Relaxed structures from a DFT study of the aqueous cleavage of the Sn-O bond of Sn(OH)3-OSi(OH)3 (a cluster model of a silicate of Sn) by F⁻; 3 further explicit waters

They can include metastable forms and fragments. Learned potentials proposed many of the starting structures.

The products' complex (1 F, 12 H, 10 O, 1 Si and 1 Sn atoms, charge -1, singlet), relaxed in B3LYP-D4 in a continuum of water:
25
pbc="F F F"
O 1.961 1.623 3.732
Si 1.418 0.918 2.355
O 1.555 2.081 1.213
O 2.354 -0.379 2.011
O -0.145 0.471 2.562
Sn 0.061 -0.849 -1.3
O -1.564 0.108 -2.602
O 1.649 -1.591 -0.224
O -1.19 -0.511 0.324
F 1.051 -0.968 -3.072
O -0.864 -2.627 -1.645
O -2.979 1.253 -0.649
O 0.684 1.083 -1.075
H 1.944 1.109 4.551
H 1.253 1.776 0.308
H 2.108 -0.885 1.178
H -2.192 0.622 -2.017
H 1.555 -2.548 -0.098
H -2.106 -0.557 -3.059
H -1.675 -1.321 0.547
H -0.451 -3.079 -2.397
H -2.71 2.165 -0.457
H -2.371 0.68 -0.111
H 1.236 1.35 -1.826
H -0.581 0.077 1.752
